{"formula": "TiCuGe", "sg": "Pnma", "xc": "DFT (r2SCAN)", "ħω_max [meV]": 36}